compound, case, functional, remark, most stable defect charge state at the valence-band edge of 4H-SiC [e], stable charge state for E_F at the 4H-SiC conduction band minimum [e]
near-interface B_Si in SiO2/4H-SiC (polar faces), "3.7 Å into the 4H-SiC from interface 1, the Si face, (0001), of 4H-SiC against SiO2", HISS, one site in one model; shallow levels aren't counted, 0.00, -1